{"formula": "(101) surface of α-cristobalite SiO2 with 4.9 Q³ silanols/nm²", "case": "band of the O-H stretch of OH bonded to Hf (the 3rd highest in wavenumber of 3 such; one mode per cell) at the reacting site before the step Hf-O-H* + Ti(OMe)4 → Hf-O-Ti(OMe)3* + MeOH (earlier: HfCl4 binds at O-H and loses Cl as HCl, then H2O replaces the grafted group's Cl with OH, releasing HCl (three times)), lateral cell size 1.6 nm²", "xc": "DFT-PBEsol", "remark": "not checked against measurements", "infrared intensity (per cell, field normal to the surface) [km/mol]": 23}